DFT results

HSE06 hybrid DFT gives Na substituting for Mo (site 1 of 2) in molybdenum mononitride (MoN) in P63/mmc, No. 194 (with 25% sodium) an electronic density of states near the Fermi level (within about 0.4 eV) of 0.115 states/eV per atom.
r2SCAN+D3(BJ)-ATM gives hafnium platinum selenide (HfPt4Se10) in P-3m1, No. 164 an electronic density of states near the Fermi level (within about 0.4 eV) of 0.127 states/eV per atom.
r2SCAN+rVV10 predicts that a neutral O vacancy (1-fold site) in BaScV2O8 in P-3m1 (36-atom cell, from the pure elements) has an E_f of -1.35 eV.
r2SCAN meta-GGA predicts that the (10-10) surface of Mg3La3PdIn2 in P-62m (6.6 Å film) has a mean distance to the closest neighbouring atom of 2.956 Å, a distance between the top and bottom atomic planes of the slab of 5.031 Å and a shortest interatomic distance of 2.856 Å.
DFT (PBEsol) predicts that Ag3TeSe2SF in Cm, No. 8 has a median optical transition energy of 3.231 eV and a mixing energy relative to Ag3TeS3F and Ag3TeSe3F in the R3m structure of 1.074 meV atom⁻¹.
DFT (PBEsol) predicts that Sc2IrPt3 intermetallic in R-3m, No. 166 has an E_form of -0.86 eV per atom.
DFT (PBEsol) gives the (0001) face of BaPb3 intermetallic in R-3m, No. 166 (film thickness 22.9 Å) a work function of 3.16 eV.
HSE06 hybrid DFT predicts that As substituting for Sb (site 2 of 6) in ordered In0.375Ga0.625Sb in Pmm2, No. 25 (on 1 of 16 sublattice sites) has a calculated maximum gap around the Fermi energy of 0.391 eV and a calculated gap between the highest occupied and lowest unoccupied levels of 0.391 eV.
BEEF-vdW predicts that S substituting for O (4-fold site) in BaCoSe2O8 in R-3 (1 in 24) (remark: doubtful: it includes the strain energy of another functional's geometry) has an energy of substitution of 2.26 eV.
r2SCAN meta-GGA predicts that cesium beryllium chloride (CsBeCl3) in C2/m, No. 12 has a mean atomic volume of 28.7 Å3/atom.
r2SCAN+SOC gives F substituting for B in La3Rh9B2Sb in P-3m1, No. 164 (on 1 of 4 sublattice sites) an electronic density of states near the Fermi level (within about 0.4 eV) of 0.688 states/eV per atom.
HSE06 hybrid DFT gives cesium indium chloride (Cs2InCl5) in I4mm, No. 107 a calculated maximum gap around the Fermi energy of 4.965 eV and a calculated gap between the highest occupied and lowest unoccupied levels of 4.965 eV.